DFT results

* Al(CH3)2Br(ads) → Al(CH3)Br(ads) + CH3(ads) on Mo(321): harmonic transition-state theory on rev-vdW-DF2 (remark: this method missed its lab check on barriers; the saddle is mainly another motion than the bond's breaking; further bonds break past the saddle) log10 of the forward rate constant in s⁻¹ (200 °C) 12.4, log10 of the forward rate constant in s⁻¹ (300 °C) 12.5, log10 of the forward rate constant in s⁻¹ (400 °C) 12.6, log10 of the backward rate constant in s⁻¹ (300 °C, per site at unit coverages) 7.7, log10 of the reaction probability per collision from the gas (300 °C) 0.0
* TaF5 adsorbed on the Al-terminated Al3Ta(110) surface: rev-vdW-DF2 (remark: this method missed its lab check on binding energies) harmonic free energy of adsorption at 10 Pa (200 °C) -0.78 eV, harmonic free energy of adsorption at 10 Pa (300 °C) -0.50 eV, harmonic free energy of adsorption at 10 Pa (400 °C) -0.21 eV
* zinc-blende GaAs [F-43m, #216], iodine-on-arsenic substitution (IAs), charge +2: r²SCAN displacement of I from the lattice site 0.01 Å
* wurtzite AlN doped with 25% La on the cation sites, stress-free, one quasi-random Al36La12N48 cell, uniform polarization reversal through the layered hexagonal structure: LDA (remark: not checked against measurements) switching barrier 272.8 meV per formula unit, energy of the reversed state relative to the start, with the dopants left in place 17.3 meV per formula unit, spontaneous polarization (half the charge switched along c) 116.7 μC/cm²
* amorphous InGaZnO4 of low density (5.53 g/cm³), O atom (of a hydroxyl; neighbours Zn at 2.05 Å (which has 4 O), In at 2.16 Å (6 O), In at 2.57 Å (6 O); H at 0.968 Å; 0.97 Å from the defect) at interstitial H (charge +1; as a hydroxyl; nearest metals Zn at 2.4 Å, In at 2.6 Å, In at 2.7 Å, Ga at 2.9 Å and In at 3.4 Å): LAK on r2SCAN geometries (remark: such values missed their lab check; a learned potential made the glass; includes a lasting rearrangement of the glass) quadrupole coupling C_Q of ¹⁷O -6.42 MHz, field-gradient asymmetry η 0.13
* SiGe (F-43m) with 6.25% of the Ge atoms replaced by Al (1.5×10²¹ cm⁻³), ordered alloy, periodic array of neutral dopants, at the undoped r2SCAN lattice, no spin-orbit coupling: TASK on r2SCAN geometries (remark: not checked against measurements) energy of the conduction valley at L relative to the band edge (undoped host) 0.541 eV
* anatase TiO2 [I41/amd], interstitial H, charge +1, Cs symmetry, atom: the defect's H, with 1 O as neighbours: r²SCAN distance H···O (to the nearest acceptor that the O-H faces) 2.11 Å, distance O···O (to the nearest acceptor that the O-H faces) 2.6 Å, angle O-H···O (to the nearest acceptor that the O-H faces) 109 degrees
* the gas-phase reaction Rh(allyl)(chd) + NH3 → Rh(NH2)(chd) + propene, chd: 1,3-cyclohexadiene: transition-state theory on ωB97M-V//PBE0-D3(BJ) (remark: not checked against measurements; the barrier from the reactants' complex may be much higher) log10 of the rate per molecule in s⁻¹ under 100 Pa of the co-reactant (200 °C) -7.3, log10 of the rate per molecule in s⁻¹ under 100 Pa of the co-reactant (300 °C) -5.6, log10 of the rate per molecule in s⁻¹ under 100 Pa of the co-reactant (400 °C) -4.3